1. Ba2TiOS3 [Immm]: MACE-MPA-0 (machine-learned potential) lowest zone-centre optic mode frequency (negative when imaginary) -387.2 cm^-1